Compound & Space group & Theory & Remark & Surface energy γ [J m-2] \\
\hline
O$_{4}$Sn$_{3}$Sr(30-31) surface & P-62c, no. 190 & r2SCAN & may be polar & 0.57 \\
Ga$_{3}$LaO$_{7}$Sr(221) surface & Cmm2, no. 35 & r2SCAN & - & 1.10 \\